{"compound": "Na2NpPuN4", "space_group": "P2/m", "system": "at 600 K", "method": "r2SCAN meta-GGA", "frequency below which heat is carried (50%) [cm-1]": 70, "frequency below which heat is carried (90%) [cm-1]": 200}
{"compound": "Sn₃(BF₄)F₅", "space_group": "P2₁/c, monoclinic", "method": "r²SCAN+rVV10", "energy above hull [meV/atom]": 0.0, "cohesive energy [eV/atom]": 4.57, "density [g/cm³]": 4.56, "formation energy with spin-orbit coupling [eV/atom]": -2.661}
{"compound": "PbNb₂O₆ (lead metaniobate)", "space_group": "R3, rhombohedral", "method": "r2SCAN meta-GGA", "remark": "has imaginary modes", "electronic permittivity": 5.48, "refractive index": 2.34, "birefringence": 0.020, "reflectance below the gap": 0.161, "electronic polarisability [Å³ per formula unit]": 17.7, "highest polar longitudinal frequency [cm-1]": 917, "experiment": "PbNb2O6 (phase not stated): refractive index = 2.43 (at 671 nm, middle principal value)"}
{"compound": "CsGa₇", "space_group": "R3̄m, rhombohedral", "system": "n-type conduction", "method": "HSE06 with spin–orbit coupling", "Seebeck coefficient at 900 K (doping 1e+18 per cm³) [μV/K]": -48, "Seebeck coefficient at 900 K (doping 1e+19 per cm³) [μV/K]": -48, "Seebeck coefficient at 900 K (doping 1e+20 per cm³) [μV/K]": -48, "Seebeck coefficient at 900 K (doping 1e+21 per cm³) [μV/K]": -36}
{"compound": "Ag₂S (silver sulfide)", "space_group": "Cmcm, orthorhombic", "system": "n-type conduction", "method": "HSE06 with spin–orbit coupling", "Seebeck coefficient at 300 K (doping 1e+18 per cm³) [μV/K]": -401, "Seebeck coefficient at 300 K (doping 1e+19 per cm³) [μV/K]": -212, "Seebeck coefficient at 300 K (doping 1e+20 per cm³) [μV/K]": -74, "Seebeck coefficient at 300 K (doping 1e+21 per cm³) [μV/K]": -38}
{"compound": "α-beryllium sulfate", "system": "holes", "method": "r²SCAN with spin–orbit coupling", "remark": "The holes are so heavy that they may hop rather than move in bands, which the calculation assumes", "Seebeck coefficient at 900 K (doping 1e+18 per cm³) [μV/K]": 946, "Seebeck coefficient at 900 K (doping 1e+19 per cm³) [μV/K]": 748, "Seebeck coefficient at 900 K (doping 1e+20 per cm³) [μV/K]": 549, "Seebeck coefficient at 900 K (doping 1e+21 per cm³) [μV/K]": 351}
{"compound": "BaSnS₂", "space_group": "P2₁/c, monoclinic", "method": "r²SCAN+rVV10", "rms displacement at 298 K (Ba, a) [Å]": 0.134, "rms displacement at 298 K (Ba, b) [Å]": 0.117, "rms displacement at 298 K (Ba, c) [Å]": 0.106, "rms displacement at 298 K (Sn, a) [Å]": 0.113, "rms displacement at 298 K (Sn, b) [Å]": 0.136, "rms displacement at 298 K (Sn, c) [Å]": 0.130}
{"compound": "MnGa", "space_group": "R-3m", "method": "r2SCAN meta-GGA", "highest phonon frequency [cm-1]": 276, "mean phonon frequency [cm-1]": 164, "Debye temperature of the mean phonon frequency [K]": 316, "widest phonon gap [cm-1]": 0, "zero point energy [meV/atom]": 30.6, "isochoric specific heat at 298 K [J/(g K)]": 0.378}